We ran PBEsol+D3(BJ) on MgHgS<sub>2</sub> in P-4m2 and found that its average electron effective mass is 0.15 m0.
We ran DFT-LDA on Föppl-structure LiO ((0001) in-plane biaxial strain of -0.75%) and found that its average electron effective mass is 0.92 m0.
We ran DFT (PBE) on LaNbO4 in P-4m2 (remark: doubtful) and found that its average electron effective mass is 0.69 m0.
When SrBaHfZrO<sub>6</sub> in P4/mmm is calculated with r2SCAN meta-GGA, the average electron effective mass is 0.54 m0.
We ran BLYP on LaYAl<sub>2</sub>O<sub>6</sub> in P4/mmm and found that its average electron effective mass is 0.55 m0.
When Cu<sub>2</sub>AlGaO<sub>4</sub> in P-3m1 is calculated with TPSS, the average electron effective mass is 0.53 m0.
When TiWO<sub>5</sub> in Cc ((100) in-plane biaxial strain of +2.4%) is calculated with PBE+U (remark: doubtful), the average electron effective mass is 1.38 m0.
We ran DFT (PBE) on thortveitite-type Mg<sub>2</sub>As<sub>2</sub>O<sub>7</sub> in C2/m (+1% axial strain in the [100] direction) and found that its average electron effective mass is 0.39 m0.
We ran GFN1-xTB (tight binding) on WSSe in P-3m1 (+1% axial strain in the [11-20] direction) (remark: doubtful) and found that its average electron effective mass is 0.73 m0.
When Cs<sub>3</sub>Rb<sub>2</sub>Br<sub>2</sub>I<sub>3</sub> in I4/mmm (+0.8% axial strain in the [001] direction) is calculated with DFT (PBE), the average electron effective mass is 0.35 m0.
We ran DFT (PBE) on NaK<sub>3</sub>H<sub>4</sub> in Pmmm and found that its average electron effective mass is 0.51 m0.
We ran SCAN on La2LuTaO7 in Cmmm and found that its average electron effective mass is 0.56 m0.